{"compound": "Cu5Zn3FeS9", "space_group": "#157", "system": "(11-20) facet", "method": "r2SCAN", "surface energy [J/m2]": 0.60}
{"compound": "Zr3NbN2", "space_group": "Amm2", "system": "(102) surface", "method": "PBEsol", "surface energy [J/m2]": 2.28}
{"compound": "Cu(CO)(BF4)", "space_group": "#160", "system": "(01-15) facet", "method": "r2SCAN", "surface energy [J/m2]": 0.15}
{"compound": "Cs4TlZr7Ti4Nb7O42", "space_group": "P1", "system": "(100) surface", "method": "r2SCAN", "surface energy [J/m2]": 0.23}
{"compound": "Sc2SiBSe", "space_group": "R3m", "system": "(01-15) surface", "method": "PBEsol", "surface energy [J/m2]": 1.04}
{"compound": "NaY2Mg2AsS4", "space_group": "#12", "system": "(2 0 -1) facet", "method": "r2SCAN", "surface energy [J/m2]": 0.59}
{"compound": "Sr2AgCd2V3O12", "space_group": "#142", "system": "(1 0 0) facet", "method": "r2SCAN", "surface energy [J/m2]": 0.91}
{"compound": "Sc2Cu3Zn8Al6", "space_group": "#166", "system": "(11-20) facet", "method": "PBEsol", "surface energy [J/m2]": 1.23}
{"compound": "Pd5Au2O8", "space_group": "C2/m", "system": "(001) surface", "method": "r2SCAN", "surface energy [J/m2]": 1.17}
{"compound": "IrPtP4", "space_group": "P21/c", "system": "(010) surface", "method": "r2SCAN", "surface energy [J/m2]": 1.77}
{"compound": "Ac2Te3S2", "space_group": "#63", "system": "(0 1 0) facet", "method": "r2SCAN", "surface energy [J/m2]": 0.05}
{"compound": "AgCdSbSe4", "space_group": "#82", "system": "(1 1 4) facet", "method": "r2SCAN+rVV10", "surface energy [J/m2]": 0.47}
{"compound": "Cs2InAsTe", "space_group": "#46", "system": "(0 0 1) facet", "method": "r2SCAN+rVV10", "surface energy [J/m2]": 0.26}
{"compound": "U2Cr2C3", "space_group": "#12", "system": "(1 0 0) facet, NM calculation", "method": "PBEsol", "surface energy [J/m2]": 2.79}
{"compound": "Pb4Zr3TiO12", "space_group": "#8", "system": "(1 1 0) facet", "method": "r2SCAN", "remark": "perhaps lowered by a distortion", "surface energy [J/m2]": 0.96}
{"compound": "CaV2O6", "space_group": "#147", "system": "(20-21) facet", "method": "r2SCAN", "surface energy [J/m2]": 0.35}
{"compound": "Mg2CdGa2Sb2Se3", "space_group": "#44", "system": "(0 1 0) facet", "method": "r2SCAN", "surface energy [J/m2]": 0.41}
{"compound": "Pt5BeSi2", "space_group": "#129", "system": "(1 0 2) facet", "method": "r2SCAN", "surface energy [J/m2]": 1.49}
{"compound": "Be18Si5C14", "space_group": "#115", "system": "(1 0 0) facet", "method": "r2SCAN", "remark": "may be polar", "surface energy [J/m2]": 2.67}
{"compound": "Cu2GeTe3", "space_group": "#62", "system": "(0 1 1) facet", "method": "r2SCAN", "surface energy [J/m2]": 0.28}
{"compound": "Ni2Si", "space_group": "#62", "system": "(2 1 0) facet, NM calculation", "method": "r2SCAN", "surface energy [J/m2]": 1.88}
{"compound": "VWTc2", "space_group": "Fm-3m", "system": "(111) surface", "method": "r2SCAN", "surface energy [J/m2]": 3.13}
{"compound": "Ru3Sn4Sb3", "space_group": "#229", "system": "(2 1 1) facet", "method": "r2SCAN", "surface energy [J/m2]": 0.97}
{"compound": "NbPO2N2", "space_group": "I41md", "system": "(110) surface", "method": "r2SCAN", "surface energy [J/m2]": 1.10}
{"compound": "CuCo2O4", "space_group": "I41/amd", "system": "(103) surface", "method": "r2SCAN", "remark": "may be polar", "surface energy [J/m2]": 1.56}
{"compound": "Pt2Ga3", "space_group": "#164", "system": "(10-10) facet", "method": "r2SCAN", "surface energy [J/m2]": 1.09}
{"compound": "CoBO3", "space_group": "#163", "system": "(0001) facet, NM calculation", "method": "r2SCAN", "remark": "may be polar", "surface energy [J/m2]": 1.94}
{"compound": "Ta2WSb", "space_group": "#131", "system": "(1 0 0) facet", "method": "r2SCAN+rVV10", "surface energy [J/m2]": 2.57}
{"compound": "Mg2Ga4Sn", "space_group": "I4/mmm", "system": "(101) surface", "method": "r2SCAN", "surface energy [J/m2]": 0.67}
{"compound": "Pr2Si2O7", "space_group": "#14", "system": "(1 0 -4) facet", "method": "r2SCAN", "surface energy [J/m2]": 1.10}
{"compound": "MgSi(BO3)2", "space_group": "#148", "system": "(10-14) facet", "method": "r2SCAN", "surface energy [J/m2]": 0.96}
{"compound": "Ho2Al", "space_group": "#62", "system": "(0 1 2) facet", "method": "r2SCAN", "remark": "perhaps lowered by a distortion", "surface energy [J/m2]": 1.24}